First-principles data

Li<sub>2</sub>CdZrF<sub>8</sub> [I-4, tetragonal] (T = 300 K) was studied in r2SCAN meta-GGA, where its frequency ω at which the normalized cumulative κ<sub>L</sub> of 100 nm grains reaches 50% equals 56 cm-1 and its frequency ω at which the normalized cumulative κ<sub>L</sub> of 100 nm grains reaches 90% equals 215 cm-1. FeCrO<sub>3</sub> [R-3, rhombohedral] was studied in HSE06 hybrid DFT, where its high-frequency dielectric constant equals 5.79, its refractive index (RI) equals 2.41, its Δn equals 0.056, its sub-bandgap reflectance equals 0.170 and its high-frequency polarizability α<sub>∞</sub> equals 7.30 Å³ per formula unit. Within r²SCAN+rVV10, LaAgSnTe3 [P21/m] is found to have a formation energy from the elements of -0.9 eV per atom. Within r2SCAN meta-GGA, LiH2AsO4 [Pna21] is found to have a NLO coefficient d<sub>powder</sub> of 0.41 pm/V, a d<sub>max</sub> for E(2ω) ∥ E(ω) of 0.98 pm/V and a nonlinear optical Miller delta δ<sub>M</sub> of 0.148 pm/V. LaCu<sub>2</sub>F<sub>6</sub> [C2/m, monoclinic] was studied in r2SCAN meta-GGA, where its Cu magnetic moment equals 0.43 Bohr magnetons. Ti<sub>2</sub>MnPt [P4/mmm, tetragonal] was studied in r2SCAN meta-GGA, where its Drude plasma frequency equals 4.7 eV, its ⟨v_F²⟩^(1/2) equals 0.43 ×10⁶ m/s, its logarithmic average phonon frequency ω<sub>log</sub> equals 14 meV, its Allen–Dynes root-mean-square phonon frequency ω<sub>2</sub> equals 20 meV, its electron-phonon coupling constant λ times mean square phonon energy equals 210 meV² and its median phonon energy weighted by α²F(ω)/ω equals 11 meV. Within r2SCAN meta-GGA, cubic double perovskite Sr2MgTeO6 [Fm-3m] (remark: has imaginary modes; without LO-TO splitting) is found to have a highest optical phonon frequency at Γ of 797 cm-1. Within r2SCAN meta-GGA, BaF3 [Pmmn] is found to have a high-frequency edge of the phonon DOS of 452 cm-1, an ω<sub>LO</sub>,max at Γ of 452 cm-1, an average phonon frequency ⟨ω⟩ of 180 cm-1, a Debye temp. (from avg. phonon frequency) of 345 K, a widest phononic band gap of 105 cm-1 and an energy of zero-point lattice vibrations of 33.4 meV/atom. Within r2SCAN meta-GGA, BaAlSi<sub>5</sub>O<sub>2</sub>N<sub>7</sub> [P1, triclinic] (remark: signs depend on the cell's orientation) is found to have a nonlinear optical coefficient d<sub>32</sub> of -0.82 pm/V, a nonlinear optical coefficient d<sub>12</sub> of -0.73 pm/V, a nonlinear optical coefficient d<sub>13</sub> of -0.69 pm/V and a nonlinear optical coefficient d<sub>14</sub> of -0.05 pm/V. Within r²SCAN+rVV10 and r²SCAN, GaC<sub>4</sub>N<sub>2</sub>H<sub>4</sub>Cl<sub>3</sub> [C2/c, monoclinic] is found to have a Fröhlich α (electrons) of 5.85 and an average LO phonon energy of 27 meV. BSeF [R3m, rhombohedral] was studied in r²SCAN and r²SCAN+rVV10, where its ordinary index of refraction n<sub>o</sub> (E ⊥ c) equals 2.320 and its refractive index for light polarized along the c axis equals 1.604. Bi<sub>8</sub>Se<sub>7</sub> [P-3m1, trigonal] was studied in r²SCAN+rVV10, where its phonon contribution to the Helmholtz free energy (T = 50 K) equals 15 meV/atom, its phonon contribution to the Helmholtz free energy (T = 100 K) equals 7 meV/atom, its phonon contribution to the Helmholtz free energy (T = 200 K) equals -26 meV/atom, its phonon contribution to the Helmholtz free energy (T = 298 K) equals -70 meV/atom, its phonon contribution to the Helmholtz free energy (T = 600 K) equals -251 meV/atom and its phonon contribution to the Helmholtz free energy (T = 1000 K) equals -551 meV/atom.